Computed values

Formula & Case & Method & Remark & Result \\
\hline
splitting of chemisorbed CH$_3$CH(CH$_3$)NCCH$_3$ into adsorbed CH$_3$C(CH$_3$)NCCH$_3$ and a hydrogen adatom on Al-terminated θ-CuAl$_2$(001) & - & harmonic transition-state theory on optB88-vdW//rev-vdW-DF2 & the same calculation in rev-vdW-DF2 missed its lab check on barriers & log10 k$_{fwd}$ (s⁻¹) at 200 °C 5.3; log10 k$_{fwd}$ (s⁻¹) at 300 °C 6.5; log10 k$_{fwd}$ (s⁻¹) at 400 °C 7.5; lg(k$_{rev}$/s⁻¹) at 300 °C, site-normalised, unit coverages 8.5 \\
the reaction CHNH2* → CHNH* + H* on Cu(111) & - & harmonic transition-state theory on r2SCAN+rVV10//rev-vdW-DF2 & the same calculation in rev-vdW-DF2 missed its lab check on barriers & log10 k$_{fwd}$ (s⁻¹) at 200 °C 3.3; log10 k$_{fwd}$ (s⁻¹) at 300 °C 5.0; log10 k$_{fwd}$ (s⁻¹) at 400 °C 6.2; lg(k$_{rev}$/s⁻¹) at 300 °C, site-normalised, unit coverages 3.3 \\
reaction cyclo[C(CH2CH3)CH2CH2CHCH]* → EtCpH* + H* on Ru/Si-terminated CsCl-type RuSi(110) & EtCpH: 1-ethylcyclopentadiene & harmonic transition-state theory on r2SCAN+rVV10//rev-vdW-DF2 & the same calculation in rev-vdW-DF2 missed its lab check on barriers & log10 k$_{fwd}$ (s⁻¹) at 200 °C 6.1; log10 k$_{fwd}$ (s⁻¹) at 300 °C 7.4; log10 k$_{fwd}$ (s⁻¹) at 400 °C 8.3; lg(k$_{rev}$/s⁻¹) at 300 °C, site-normalised, unit coverages 5.6 \\
the reaction PH2* → PH* + H* on Mo/N-terminated β-Mo2N(001) & - & harmonic transition-state theory on rev-vdW-DF2 & this method missed its lab check on barriers; the saddle is mainly another motion than the bond's breaking & log10 k$_{fwd}$ (s⁻¹) at 200 °C 12.6; log10 k$_{fwd}$ (s⁻¹) at 300 °C 12.7; log10 k$_{fwd}$ (s⁻¹) at 400 °C 12.7 \\
surface reaction CCHCHCO(ads) + O(ads) → CCCHCO(ads) + OH(ads) on W(110) & - & harmonic transition-state theory on r2SCAN+rVV10//rev-vdW-DF2 & the same calculation in rev-vdW-DF2 missed its lab check on barriers; the barrier may be too low, as DFT didn't follow the whole path & log10 k$_{fwd}$ (s⁻¹ per site, unit coverages) at 200 °C -10.3; log10 k$_{fwd}$ (s⁻¹ per site, unit coverages) at 300 °C -6.2; log10 k$_{fwd}$ (s⁻¹ per site, unit coverages) at 400 °C -3.2; lg(k$_{rev}$/s⁻¹) at 300 °C, site-normalised, unit coverages 5.1 \\
decomposition of surface-bound CH$_2$CH$_2$OH to surface-bound CHCH$_2$OH and hydrogen adatom on Ru(0001) & - & harmonic transition-state theory on r2SCAN+rVV10//rev-vdW-DF2 & the same calculation in rev-vdW-DF2 missed its lab check on barriers & log10 k$_{fwd}$ (s⁻¹) at 200 °C 10.3; log10 k$_{fwd}$ (s⁻¹) at 300 °C 10.8; log10 k$_{fwd}$ (s⁻¹) at 400 °C 11.2; lg(k$_{rev}$/s⁻¹) at 300 °C, site-normalised, unit coverages 6.8 \\
dissociation of adsorbed SiICH3 into adsorbed SiCH3 and an adsorbed I atom on Si-terminated PtSi(011) (axes b < a < c) & - & harmonic transition-state theory on RPBE//rev-vdW-DF2 & - & log10 k$_{fwd}$ (s⁻¹) at 200 °C 10.5; log10 k$_{fwd}$ (s⁻¹) at 300 °C 10.8; log10 k$_{fwd}$ (s⁻¹) at 400 °C 11.0; lg(k$_{rev}$/s⁻¹) at 300 °C, site-normalised, unit coverages 7.2 \\
reaction Al(N(CH3)2)3* + Ti(N(CH3)2)2Cl2* → Al(N(CH3)2)3Cl* + Ti(N(CH3)2)2Cl* on Al-terminated Al3Ti(110) & - & harmonic transition-state theory on optB88-vdW//rev-vdW-DF2 & the same calculation in rev-vdW-DF2 missed its lab check on barriers; close to its periodic image, so may depend on the cell's size; a much lower path may exist & log10 k$_{fwd}$ (s⁻¹ per site, unit coverages) at 200 °C -0.6; log10 k$_{fwd}$ (s⁻¹ per site, unit coverages) at 300 °C 2.0; log10 k$_{fwd}$ (s⁻¹ per site, unit coverages) at 400 °C 3.8; lg(k$_{rev}$/s⁻¹) at 300 °C, site-normalised, unit coverages 3.5 \\
CCHCHCHCO(a) → CHCHCHC(a) + CO(a) on the rhodium (111) surface & - & harmonic transition-state theory on optB88-vdW//rev-vdW-DF2 & the same calculation in rev-vdW-DF2 missed its lab check on barriers & log10 k$_{fwd}$ (s⁻¹) at 200 °C 6.6; log10 k$_{fwd}$ (s⁻¹) at 300 °C 7.9; log10 k$_{fwd}$ (s⁻¹) at 400 °C 8.8; lg(k$_{rev}$/s⁻¹) at 300 °C, site-normalised, unit coverages 1.0 \\
the reaction Ru(C2H5)Cl3* → Ru(C2H4)Cl3* + H* on Al-terminated RuAl(100) & - & harmonic transition-state theory on rev-vdW-DF2 & this method missed its lab check on barriers & log10 k$_{fwd}$ (s⁻¹) at 200 °C -1.4; log10 k$_{fwd}$ (s⁻¹) at 300 °C 1.1; log10 k$_{fwd}$ (s⁻¹) at 400 °C 2.8 \\
SiClCH3(ads) → CH3(ads) + SiCl(ads) on C49-TiSi2(021) (Si termination, a < c < b) & - & harmonic transition-state theory on optB88-vdW//rev-vdW-DF2 & the same calculation in rev-vdW-DF2 missed its lab check on barriers & log10 k$_{fwd}$ (s⁻¹) at 200 °C -0.4; log10 k$_{fwd}$ (s⁻¹) at 300 °C 1.8; log10 k$_{fwd}$ (s⁻¹) at 400 °C 3.4; lg(k$_{rev}$/s⁻¹) at 300 °C, site-normalised, unit coverages -1.0 \\
elementary step *CH$_3$NH$_2$ → *CH$_3$NH + *H on the Ni/Si-terminated (010) facet of NiSi in the cell setting with b < a < c & - & harmonic transition-state theory on rev-vdW-DF2 & this method missed its lab check on barriers & log10 k$_{fwd}$ (s⁻¹) at 200 °C 7.4; log10 k$_{fwd}$ (s⁻¹) at 300 °C 8.3; log10 k$_{fwd}$ (s⁻¹) at 400 °C 9.0; lg(k$_{rev}$/s⁻¹) at 300 °C, site-normalised, unit coverages 5.3; log10 of the fraction of gas-phase collisions with the surface that lead to reaction at 300 °C 0.0 \\
reaction Ir(MeCp)(chd)* → Ir(cyclo[C(CH2)CHCHCHCH])(chd)* + H* on Ir(111) precovered with 3.7 NH per nm² & 1.61 nm² cell, chd: 1,3-cyclohexadiene & harmonic transition-state theory on rev-vdW-DF2 & this method missed its lab check on clean surfaces' barriers; the search may have missed a lower arrangement of the layer; may be too fast, as any rise to the separated fragments isn't counted & log10 k$_{fwd}$ (s⁻¹) at 200 °C 2.2; log10 k$_{fwd}$ (s⁻¹) at 300 °C 4.0; log10 k$_{fwd}$ (s⁻¹) at 400 °C 5.3 \\
reaction cyclo[CH2CH2CH2CH2CH2]* → cyclo[CH2CH2CH2CH2CH]* + H* on Si-terminated TiSi(210) (axes b < c < a) & - & harmonic transition-state theory on rev-vdW-DF2 & this method missed its lab check on barriers & log10 k$_{fwd}$ (s⁻¹) at 200 °C 3.0; log10 k$_{fwd}$ (s⁻¹) at 300 °C 4.4; log10 k$_{fwd}$ (s⁻¹) at 400 °C 5.5; lg(k$_{rev}$/s⁻¹) at 300 °C, site-normalised, unit coverages 8.1; log10 of the fraction of gas-phase collisions with the surface that lead to reaction at 300 °C -7.0 \\
reaction Mo(CH2CHCH2)Cp(CO)2* → Mo(cyclo[CCHCHCHCH])(CH2CHCH2)(CO)2* + H* on Mo(110) precovered with 1.7 (Cp) per nm² & 1.75 nm² surface supercell & harmonic transition-state theory on rev-vdW-DF2 & this method missed its lab check on clean surfaces' barriers; an adsorbed state may be short-lived; may be too fast, as any rise to the separated fragments isn't counted & log10 k$_{fwd}$ (s⁻¹) at 200 °C 2.0; log10 k$_{fwd}$ (s⁻¹) at 300 °C 3.9; log10 k$_{fwd}$ (s⁻¹) at 400 °C 5.2 \\
reaction ScCp2* + AlH(CH3)2Cl* → Sc(CH3)Cp2* + AlH(CH3)Cl* on Al/Sc-terminated Al3Sc(111) & - & harmonic transition-state theory on RPBE//rev-vdW-DF2 & only an estimate, as no saddle converged & log10 k$_{fwd}$ (s⁻¹ per site, unit coverages) at 200 °C 1.4; log10 k$_{fwd}$ (s⁻¹ per site, unit coverages) at 300 °C 3.2; log10 k$_{fwd}$ (s⁻¹ per site, unit coverages) at 400 °C 4.5; lg(k$_{rev}$/s⁻¹) at 300 °C, site-normalised, unit coverages 8.1 \\
Ti(NH$_2$)Cl$_3$(a) → Ti(NH$_2$)Cl$_2$(a) + Cl(a) on TiN(100)-N/Ti & - & harmonic transition-state theory on rev-vdW-DF2 & this method missed its lab check on barriers & log10 k$_{fwd}$ (s⁻¹) at 200 °C 1.0; log10 k$_{fwd}$ (s⁻¹) at 300 °C 3.2; log10 k$_{fwd}$ (s⁻¹) at 400 °C 4.7; lg(k$_{rev}$/s⁻¹) at 300 °C, site-normalised, unit coverages 10.9 \\
CHOH(ads) → HCO(ads) + H(ads) on Al-terminated Al$_3$Ta(110) & - & harmonic transition-state theory on r2SCAN+rVV10//rev-vdW-DF2 & the same calculation in rev-vdW-DF2 missed its lab check on barriers & log10 k$_{fwd}$ (s⁻¹) at 200 °C 4.0; log10 k$_{fwd}$ (s⁻¹) at 300 °C 5.6; log10 k$_{fwd}$ (s⁻¹) at 400 °C 6.7 \\
CHC(a) → C2(a) + H(a) on CoSi$_2$(110)-Co/Si & - & harmonic transition-state theory on r2SCAN+rVV10//rev-vdW-DF2 & the same calculation in rev-vdW-DF2 missed its lab check on barriers & log10 k$_{fwd}$ (s⁻¹) at 200 °C -0.4; log10 k$_{fwd}$ (s⁻¹) at 300 °C 2.0; log10 k$_{fwd}$ (s⁻¹) at 400 °C 3.7; lg(k$_{rev}$/s⁻¹) at 300 °C, site-normalised, unit coverages 4.0 \\
*TaBr$_2$ + *H → *TaBr + *HBr step over N-terminated ε-phase TaN(10$\bar{1}$1) & - & harmonic transition-state theory on optB88-vdW//rev-vdW-DF2 & the same calculation in rev-vdW-DF2 missed its lab check on barriers; only an estimate, as no saddle converged & log10 k$_{fwd}$ (s⁻¹ per site, unit coverages) at 200 °C -18.6; log10 k$_{fwd}$ (s⁻¹ per site, unit coverages) at 300 °C -12.9; log10 k$_{fwd}$ (s⁻¹ per site, unit coverages) at 400 °C -8.9; lg(k$_{rev}$/s⁻¹) at 300 °C, site-normalised, unit coverages 6.7 \\
reaction cyclo[C(CH3)(SiCl2)CHCHCHCH]* → (MeCp)* + SiCl2* on Si-terminated ZrSi2(021) (axes c < a < b) & - & harmonic transition-state theory on rev-vdW-DF2 & this method missed its lab check on barriers & log10 k$_{fwd}$ (s⁻¹) at 200 °C 5.9; log10 k$_{fwd}$ (s⁻¹) at 300 °C 7.2; log10 k$_{fwd}$ (s⁻¹) at 400 °C 8.1; lg(k$_{rev}$/s⁻¹) at 300 °C, site-normalised, unit coverages 1.2 \\
WOF$_2$* → WF$_2$* + O* on the Si-terminated tetragonal WSi$_2$(112) surface & - & harmonic transition-state theory on optB88-vdW//rev-vdW-DF2 & the same calculation in rev-vdW-DF2 missed its lab check on barriers & log10 k$_{fwd}$ (s⁻¹) at 200 °C 6.2; log10 k$_{fwd}$ (s⁻¹) at 300 °C 7.4; log10 k$_{fwd}$ (s⁻¹) at 400 °C 8.2; log10 of the fraction of gas-phase collisions with the surface that lead to reaction at 300 °C 0.0 \\
CH$_4$* → CH$_3$* + H* on Al-precovered Al/Ni-terminated NiAl(110) (12.8 Al/nm²) & 0.94 nm² surface supercell & harmonic transition-state theory on optB88-vdW//rev-vdW-DF2 & the same calculation in rev-vdW-DF2 missed its lab check on clean surfaces' barriers & log10 k$_{fwd}$ (s⁻¹) at 200 °C -5.2; log10 k$_{fwd}$ (s⁻¹) at 300 °C -2.6; log10 k$_{fwd}$ (s⁻¹) at 400 °C -0.7; log10 of the fraction of gas-phase collisions with the surface that lead to reaction at 300 °C -13.3 \\
ring-opening step cyclo[C(CHC)CHCHCHCH]* -> CHCHCHCHCCHC* on the Ni(111) surface & - & harmonic transition-state theory on r2SCAN+rVV10//rev-vdW-DF2 & the same calculation in rev-vdW-DF2 missed its lab check on barriers & log10 k$_{fwd}$ (s⁻¹) at 200 °C 3.5; log10 k$_{fwd}$ (s⁻¹) at 300 °C 5.2; log10 k$_{fwd}$ (s⁻¹) at 400 °C 6.4; decadic logarithm of the backward rate coefficient in s⁻¹ at 300 °C 9.6 \\
CHNH$_2$(a) → CHNH(a) + H(a) on CoSi(100)-Co/Si & - & harmonic transition-state theory on optB88-vdW//rev-vdW-DF2 & the same calculation in rev-vdW-DF2 missed its lab check on barriers & log10 k$_{fwd}$ (s⁻¹) at 200 °C 3.2; log10 k$_{fwd}$ (s⁻¹) at 300 °C 5.0; log10 k$_{fwd}$ (s⁻¹) at 400 °C 6.2; lg(k$_{rev}$/s⁻¹) at 300 °C, site-normalised, unit coverages 5.0 \\
decomposition of surface-bound CH$_3$N(C)CH$_2$CNCH$_2$ to surface-bound CH$_3$N(C)CH$_2$CNCH and hydrogen adatom on Co(0001) & - & harmonic transition-state theory on r2SCAN+rVV10//rev-vdW-DF2 & the same calculation in rev-vdW-DF2 missed its lab check on barriers; its magnetic state may differ from rev-vdW-DF2's & log10 k$_{fwd}$ (s⁻¹) at 200 °C 9.2; log10 k$_{fwd}$ (s⁻¹) at 300 °C 9.9; log10 k$_{fwd}$ (s⁻¹) at 400 °C 10.4; lg(k$_{rev}$/s⁻¹) at 300 °C, site-normalised, unit coverages 7.1 \\
CCCCC* dissociation into CCC* and C2* on the Al/Co-terminated CoAl(110) surface & - & harmonic transition-state theory on rev-vdW-DF2 & this method missed its lab check on barriers & log10 k$_{fwd}$ (s⁻¹) at 200 °C -1.5; log10 k$_{fwd}$ (s⁻¹) at 300 °C 1.1; log10 k$_{fwd}$ (s⁻¹) at 400 °C 2.9 \\
reaction MoF5* + Si* → MoF4* + SiF* on Si-terminated hexagonal MoSi2(10-11) & - & harmonic transition-state theory on optB88-vdW//rev-vdW-DF2 & the same calculation in rev-vdW-DF2 missed its lab check on barriers; the surface itself rearranges; further bonds break past the saddle & log10 k$_{fwd}$ (s⁻¹ per site, unit coverages) at 200 °C 4.0; log10 k$_{fwd}$ (s⁻¹ per site, unit coverages) at 300 °C 5.7; log10 k$_{fwd}$ (s⁻¹ per site, unit coverages) at 400 °C 6.8; lg(k$_{rev}$/s⁻¹) at 300 °C, site-normalised, unit coverages -0.1 \\
H loss from cyclo[CCCHCHCH]* to the surface, giving cyclo[CCCCHCH]* + H*, on Al/Ir-terminated IrAl(110) & - & harmonic transition-state theory on RPBE//rev-vdW-DF2 & - & log10 k$_{fwd}$ (s⁻¹) at 200 °C -6.7; log10 k$_{fwd}$ (s⁻¹) at 300 °C -3.3; log10 k$_{fwd}$ (s⁻¹) at 400 °C -1.0; lg(k$_{rev}$/s⁻¹) at 300 °C, site-normalised, unit coverages 8.6 \\
dissociation of Rh(CH$_3$C(O)CC(CH$_3$)O)(CO)$_2$* into Rh(CO)$_2$* and CH$_3$C(O)CC(CH$_3$)O* on Al/Rh-terminated RhAl(110) & - & harmonic transition-state theory on RPBE//rev-vdW-DF2 & - & log10 k$_{fwd}$ (s⁻¹) at 200 °C 11.6; log10 k$_{fwd}$ (s⁻¹) at 300 °C 11.7; log10 k$_{fwd}$ (s⁻¹) at 400 °C 11.8; lg(k$_{rev}$/s⁻¹) at 300 °C, site-normalised, unit coverages 6.8 \\
loss of iodine to the surface, cyclo[CH(SiI$_2$)CHCHCHCH]* → cyclo[CH(SiI)CHCHCHCH]* + I*, on Ni-terminated δ-Ni$_2$Si(100) (axes b < a < c) & - & harmonic transition-state theory on r2SCAN+rVV10//rev-vdW-DF2 & the same calculation in rev-vdW-DF2 missed its lab check on barriers & log10 k$_{fwd}$ (s⁻¹) at 200 °C 11.6; log10 k$_{fwd}$ (s⁻¹) at 300 °C 11.7; log10 k$_{fwd}$ (s⁻¹) at 400 °C 11.8; lg(k$_{rev}$/s⁻¹) at 300 °C, site-normalised, unit coverages 8.8 \\